crystal & case & method & remark & reaction enthalpy at 298 K [eV] \\
\hline
reaction Ru(acac)2(CO)2(g) + 11 CH3CH2OH(g) → Ru(s) + 11 CH3CHO(g) + 6 C2H4(g) + 6 H2O(g) & acac: acetylacetonate & ωB97M-V with measured sublimation enthalpies & this method missed its lab check & 7.49 \\
the reaction NiCp2(g) + 25 O3(g) → Ni(s) + 10 CO2(g) + 25 O2(g) + 5 H2O(g) & - & CCSD(T) with measured sublimation enthalpies & - & -94.98 \\
reaction 2 Ni(iPr-dad)2(g) + 3 Al(CH3)3(g) → Ni2Al3(s) + 11 CH3CCH(g) + 8 HCN(g) + 39/2 H2(g) & iPr-dad: 1,4-diisopropyl-1,4-diazabutadiene & ωB97M-V with measured sublimation enthalpies and rev-vdW-DF2's formation energy of the solid & this method missed its lab check & 32.14 \\
reaction Ni(Me-amd)2(g) + [Al(CH3)2Cl]2(g) → NiAl(s) + Al(Me-amd)Cl2(g) + CH3NC(CH3)NCH2(g) + 1/2 H2(g) + 4 CH3(g) & Me-amd: N,N'-dimethylacetamidinate & CCSD(T) with measured sublimation enthalpies and rev-vdW-DF2's formation energy of the solid & - & 5.87 \\
reaction Ir(hfac)(CO)2(g) + 5/2 CH3OH(g) → Ir(s) + 5/2 CHCF(g) + 2 CO2(g) + 5/2 HCHO(g) + 7/2 HF(g) & hfac: hexafluoroacetylacetonate & ωB97M-V with measured sublimation enthalpies & this method missed its lab check & 6.93 \\
reaction 2 MoOCl4(g) + 21/2 SiH2Cl2(g) → MoSi2(s) + MoO2Cl2(g) + 3/2 SiCl4(g) + 7 SiHCl3(g) + 7 H2(g) & - & ωB97M-V with measured sublimation enthalpies and rev-vdW-DF2's formation energy of the solid & this method missed its lab check & -8.16 \\
formation of solid NiSi from Ni(CO)4(g) and 2 SiH3Cl(g) with release of SiH2Cl2(g), 4 CO(g) and 2 H2(g) & - & ωB97M(2) with measured sublimation enthalpies and rev-vdW-DF2's formation energy of the solid & the same calculation in ωB97M-V missed its lab check & 2.73 \\
reaction 3 Rh(acac)3(g) + 4/3 Si3H8(g) → Rh3Si4(s) + 9 CH3CCH(g) + 9 CH2CO(g) + 5/6 H2(g) + 9 H2O(g) & acac: acetylacetonate & ωB97M-V with measured sublimation enthalpies and rev-vdW-DF2's formation energy of the solid & this method missed its lab check & 17.36 \\